When La_Zr–Ti_Zr in baddeleyite (ZrO₂) (charge 0, spin 1/2, about C1 symmetry, nucleus: La with 7 O at 2.24 to 2.50 Å, part of the defect, 4.49 Å from the atom with the most spin) is calculated with r2SCAN on HSE06 geometries (remark: a lower, rearranged state exists), the net unpaired spin inside the atomic Voronoi polyhedron is 0.010 electrons.

When Nb on Hf's site in monoclinic HfO2 (space group P21/c) (charge 0, spin 1/2, about C1 symmetry, nucleus: Hf with 7 O at 2.05 to 2.25 Å, 3.45 Å from the atom with the most spin) is calculated with PBEsol on HSE06 geometries, the net unpaired spin inside the atomic Voronoi polyhedron is 0.010 electrons.

We ran DD-PBE0 on HSE06 geometries on C on Si's site next to Sc on Si's site in 4H-SiC (space group P63mc) (4H polytype, charge 0, spin 1/2, on the hexagonal site of Si and the quasi-cubic site of Si, about Cs symmetry, nucleus: Si with 4 C at 1.84 to 1.88 Å, 1.86 Å from the atom with the most spin, mean of 2 alike) and found that its net unpaired spin inside the atomic Voronoi polyhedron is 0.011 electrons.

We ran DD-PBE0 on HSE06 geometries on Au_Si–Sn_Si in Si (charge +1, spin 1, about C3v symmetry, nucleus: Sn with 3 Si at 2.54 Å and 1 Au at 2.70 Å, part of the defect, 2.7 Å from the atom with the most spin) (remark: the ground state is unsure) and found that its net unpaired spin inside the atomic Voronoi polyhedron is 0.018 electrons.